Calculations on the Rh_i defect in AlRh (Pm-3m) (two Rh atoms sharing one Rh site, pair axis roughly ∥ ⟨101⟩) with PBEsol + dilute-defect thermodynamics with r²SCAN vibrations (remark: not checked against measurements) yield a log10 of the equilibrium defect site fraction (per lattice site) at 400 °C, on-stoichiometry of -48.0, a base-10 logarithm of the equilibrium number of defects per lattice site at 400 °C in off-stoichiometric material with 0.2 at.% excess aluminum of -54.0 and a base-10 logarithm of the equilibrium number of defects per lattice site at 400 °C in off-stoichiometric material with 0.2 at.% excess rhodium of -42.1.
Calculations on the reaction Ir(C2H4)2* → Ir(C2H4)* + C2H4* on Ir(211) with optB88-vdW//rev-vdW-DF2 (remark: the same calculation in rev-vdW-DF2 missed its lab check) yield a transition-state energy relative to the adsorbed reactant of 0.15 eV.
With rev-vdW-DF2 with spin-orbit coupling, we obtain for a 4-layer stack of BN in Ab Ba Ac Ca stacking (stacking notation starts at the bottom, capitals mark anions) (remark: not checked against measurements) an E_VBM relative to the top-surface vacuum level, at k = Γ + 0.95(K − Γ) of -5.897 eV, a share of the VBM partial charge density in layer 1 from the bottom of 63 %, a share of the VBM partial charge density in layer 2 from the bottom of 37 %, a share of the VBM partial charge density in layer 3 from the bottom of 1 %, a share of the VBM partial charge density in layer 4 from the bottom of 0.00 % and an E_CBM(M) − E_vac (top side) of -1.730 eV.
Calculations on wurtzite Al0.75Sc0.25N with 2.08% Ca and 2.08% Hf on the cation sublattice (unstressed single-domain crystal, disorder represented by a single Al34Sc12HfCaN48 quasirandom cell) with r²SCAN+rVV10 (remark: not checked against measurements) yield a C11 of 317 GPa, a C12 of 146 GPa, a C13 of 129 GPa, a C33 of 242 GPa and a C44 of 101 GPa.
Calculations on the dissociation of gaseous SnH2(AsH3) into SnH2 and AsH3 with r²SCAN-D4//ωB97X-D3(BJ) (remark: not checked against measurements) yield a ΔE_diss(0 K) of 0.59 eV.
With ωB97M-V//ωB97X-D3(BJ), we obtain for F atom loss from gaseous FeOF2 to form FeOF (remark: not checked against measurements; the double hybrid and the other functionals disagree; a ground state's spin is unsure) a ΔE_diss(0 K) of 3.43 eV.
With harmonic transition-state theory on RPBE//rev-vdW-DF2, we obtain for the reaction OH* → H* + O* on Ru(0001) a log10 k_fwd (s⁻¹) at 200 °C of 4.2, a log10 k_fwd (s⁻¹) at 300 °C of 5.7, a log10 k_fwd (s⁻¹) at 400 °C of 6.8 and a log₁₀(k_−1/s⁻¹), reverse step, per site with θ = 1 for each reacting adsorbate, T = 300 °C of -0.5.
Calculations on one Kr atom in hydrogenated a-SiC containing 42 atom % H (Si40C44H60 supercell) (at the minimum-energy site of one simulation cell, centre 2.82 Å from the closest atom of the guest-free glass, closest contact Kr···H = 2.84 Å) with PBE0-D3(BJ) on r²SCAN+rVV10 geometries (remark: not checked against measurements; the glass is a bond-switching model) yield a solution energy E_sol (gas-phase reference, negative = bound) of -0.36 eV.
Calculations on the gas-phase ion-pair formation e⁻ + SnF4(thf) → SnF4⁻ + THF⁺ + e⁻ (thf: tetrahydrofuran) with PBE0-D3(BJ)//ωB97X-D3(BJ) (remark: not checked against measurements) yield a thermodynamic threshold (T = 0 K) of 7.55 eV.
With DD-r²SCAN, we obtain for the F_C defect in 4H-CSi (at a cubic (k) C lattice site, total spin moment 1 μB in the +2 charge state and 0 μB in the +1 charge state) (remark: one charge is never the lowest (negative U); other motions may carry the capture; such barriers missed their lab check, and real ones can be far lower) a nonradiative electron capture barrier in the Marcus approximation, charge state +2 before capture of 0.58 eV.
Calculations on the gas-phase reaction CrO2(OiPr)2 → CrO2H(OiPr) + Me2CO with CCSD(T)//PBE0-D3(BJ) (remark: not checked against measurements) yield an enthalpy of reaction at 298 K of 131.8 kJ/mol.
With PBE0-D3(BJ)/SMD//B3LYP-D4 with no outer waters, we obtain for the aqueous conversion of [Ti(C6H4O2)2(H2O)2] (distorted octahedral, singlet, ligand bound by 4 phenolic O) to [Ti(C6H4O2)(C6H5O2)(OH)(H2O)] (octahedral, singlet, ligand bound by 3 phenolic O and 1 phenolic OH, protonated at coordinated phenolic O) (balanced by liquid water; ligand, in any protonation state: catecholate) (remark: not checked against measurements) a standard ΔG at 25 °C of -0.2 kJ/mol.
Calculations on gaseous GeHMeCl2 (name: dichloro(methyl)germane) with binary-encounter-Bethe (BEB) theory on Hartree-Fock orbitals with an ωB97M-V threshold (remark: not checked against measurements) yield an electron-impact total ionization cross section (TICS) at 100 eV of 11.8 Å², an electron-impact total ionization cross section (TICS) at 200 eV of 9.10 Å², an electron-impact total ionization cross section (TICS) at 500 eV of 5.20 Å² and an electron-impact total ionization cross section (TICS) at 1000 eV of 3.11 Å².
Calculations on tricarbonyl(trimethylenemethane)ruthenium adsorbed on a full inhibitor layer of butylphosphonic acid (bound by BuPO3H2 → PC4H10O3* + ½ H2; 5.9 per nm²), less one molecule per cell, on pristine Mo(110) (supercell area of 1.54 nm²) with r²SCAN+rVV10 (remark: not checked against measurements; the reference layer relaxed to a lower form) yield an adsorption energy for molecular (undissociated) adsorption, negative if favourable of -0.40 eV.
Calculations on the reaction Hdmap* → dmap* + H* on Ni/Si-terminated NiSi(111) (Hdmap: 1-dimethylamino-2-propanol, dmap: 1-dimethylamino-2-propoxide) with harmonic transition-state theory on rev-vdW-DF2 (remark: this method missed its lab check on barriers) yield a log10 k_fwd (s⁻¹) at 200 °C of 9.3, a log10 k_fwd (s⁻¹) at 300 °C of 9.7, a log10 k_fwd (s⁻¹) at 400 °C of 10.0, a log₁₀(k_−1/s⁻¹), reverse step, per site with θ = 1 for each reacting adsorbate, T = 300 °C of -2.5 and a log₁₀ of the surface reaction probability per collision from the gas phase at 300 °C of 0.0.
Calculations on an isolated pair of neutral Br and Os atoms (lowest electronic state found, head-on collision, by centre-of-mass energy) with scalar-relativistic Hartree-Fock (remark: not checked against measurements; lacks spin-orbit coupling, which matters here) yield a minimum internuclear distance at a collision energy of 1 eV of 1.965 Å, a minimum internuclear distance at a collision energy of 3 eV of 1.859 Å, a minimum internuclear distance at a collision energy of 10 eV of 1.668 Å, a minimum internuclear distance at a collision energy of 30 eV of 1.445 Å and a minimum internuclear distance at a collision energy of 100 eV of 1.174 Å.